Formula  Case  Functional  Result
gaseous LaCl3(CO)  name: carbonyltrichlorolanthanum  ωB97M-V//ωB97X-D3(BJ)  C 2p character of the excess-electron orbital in the relaxed anion 47 %; O 2p character of the excess-electron orbital in the relaxed anion 21 %; La 5d character of the excess-electron orbital in the relaxed anion 21 %; fraction of the excess-electron orbital not spanned by the occupied free-atom shells at the anion equilibrium geometry 8 %; RMS radius of the excess-electron orbital in the relaxed anion 1.8 Å
gaseous Cr(CO)4(PH3)  name: tetracarbonyl(phosphine)chromium  ωB97M-V//ωB97X-D3(BJ)  C 2p character of the excess-electron orbital in the relaxed anion 34 %; Cr 3d character of the excess-electron orbital in the relaxed anion 33 %; O 2p character of the excess-electron orbital in the relaxed anion 15 %; fraction of the excess-electron orbital not spanned by the occupied free-atom shells at the anion equilibrium geometry 6 %; RMS radius of the excess-electron orbital in the relaxed anion 2.0 Å